Calculated properties

DFT (r2SCAN) gives hexagonal AuIn (P6$_3$/mmc) an electronic DOS in a window of about ±0.2 eV centered on the Fermi energy of 0.399 states/eV per atom and a mean Fermi speed of 10.64 10⁵ m/s.
hybrid DFT (HSE06) gives rhombohedral SrZrO$_3$ (R3c) (on the lattice of CaZrO3) a calculated minimum direct energy gap of 5.794 eV.
HSE06+D3(BJ) gives monoclinic InGa$_5$Se$_5$S (Cm) (remark: doubtful) an electron effective mass of 0.34 mₑ.
DFT (r2SCAN) predicts that Rb2InBiI6 (R-3) has an electron effective mass of 0.24 mₑ.